Computed values

formula & case & theory & remark & log10 of the ratio of the uptake rate on Ru(0001) to that on SiOCH at 150 °C & log10 of the ratio of the uptake rate on Ru(0001) to that on SiOCH at 250 °C & log10 of the ratio of the uptake rate on Ru(0001) to that on SiOCH at 350 °C \\
\hline
uncovered Ru(0001) compared with a SiOCH surrogate, methylated amorphous SiO$_2$ carrying 2.8 Si-bound CH$_3$ and 1.4 OH per nm² & initial uptake of RuO4 after the inhibitor butylamine (100 Pa; a full layer wherever it stays), precursor gas at 10 Pa & transition-state theory on r2SCAN+rVV10 (no better than guessing on published processes) & this method missed its lab check on sticking probabilities; first steps on ideal surfaces, not a film's selectivity; one patch of a glass that a learned potential made; the slab may have a lower form; this approach missed its lab check on selectivity; uptake on Ru(0001) may be too high; uptake on SiOCH may be too low & 13.2 & 11.5 & 10.2 \\